Simulation summary

crystal & symmetry & case & method & remark & result \\
\hline
4H-SiC & - & nitrogen–hydrogen complex (N$_{i}$–H$_{i}$), 4H polytype, charge +1, spin 1/2, about Cs symmetry, nucleus: Si with 4 C at 1.84 to 1.88 Å, 2.65 Å from the atom with the most spin, mean of 2 alike & r2SCAN on HSE06 geometries & - & net spin within the atom's Voronoi cell 0.049 electrons \\
monoclinic HfO2 & P21/c & C on O's site next to F on O's site, charge 0, spin 1/2, on the O site with 4 Hf at a mean 2.20 Å and the O site with 3 Hf at a mean 2.08 Å, about C1 symmetry, nucleus: Hf with 5 O at 2.02 to 2.27 Å, 1 C at 2.19 Å and 1 F at 2.34 Å, 2.19 Å from the atom with the most spin & r2SCAN on HSE06 geometries & this charge is never the stable one & net spin within the atom's Voronoi cell 0.027 electrons \\
Si & - & vacancy–carbon complex (V$_{Si}$–C$_{Si}$), charge -1, spin 1/2, about Cs symmetry, nucleus: Si with 3 Si at 2.37 to 2.49 Å, 3.66 Å from the atom with the most spin, mean of 2 alike & r2SCAN on HSE06 geometries & - & net spin within the atom's Voronoi cell 0.024 electrons \\
ordered Hf$_{0.5}$Zr$_{0.5}$O$_2$ & Pc & hydrogen–fluorine complex (H$_{i}$–F$_{O}$), polar orthorhombic phase, Hf and Zr in alternate (001) planes, charge -1, spin 1/2, on the O site with 1 Hf and 2 Zr at a mean 2.11 Å, about C1 symmetry, nucleus: F with 2 Hf at 2.08 to 2.68 Å, 1 H at 2.10 Å, 2 Zr at 2.15 to 2.50 Å and 1 O at 2.38 Å, part of the defect, 2.15 Å from the atom with the most spin & HSE06 & this charge is never the stable one & net spin within the atom's Voronoi cell 0.042 electrons; integrated p spin density inside the atomic PAW sphere 0.006 electrons \\
β-Si$_3$N$_4$ & P6$_3$/m & nitrogen self-interstitial (N$_{i}$), charge -2, spin 1/2, about C1 symmetry, nucleus: Si with 5 N at 1.77 to 1.86 Å, 1.79 Å from the atom with the most spin & r2SCAN on HSE06 geometries & this charge is never the stable one & net spin within the atom's Voronoi cell -0.003 electrons \\
hafnon (HfSiO$_4$) & - & substitutional germanium on the hafnium site (Ge$_{Hf}$), charge -1, spin 1/2, about C2v symmetry, nucleus: Si with 4 O at 1.62 to 1.63 Å, 3.5 Å from the atom with the most spin, mean of 2 alike & DD-PBE0 on HSE06 geometries & this charge is never the stable one & net spin within the atom's Voronoi cell 0.006 electrons \\
Ga1 N1 & - & vacancy–iron complex (V$_{N}$–Fe$_{Ga}$), charge +2, spin 2, about Cs symmetry, nucleus: Fe with 3 N at 1.93 Å, part of the defect and with the most spin & r2SCAN on HSE06 geometries & - & net spin within the atom's Voronoi cell 3.670 electrons \\
zincblende Si$_{0.5}$Ge$_{0.5}$ & F-43m & interstitial iron atom (Fe$_{i}$), an ordered alloy, charge 0, spin 1, about Td symmetry, nucleus: Si with 4 Ge at 2.39 to 2.40 Å, 4.61 Å from the atom with the most spin, mean of 12 alike & r2SCAN on HSE06 geometries & - & net spin within the atom's Voronoi cell 0.003 electrons \\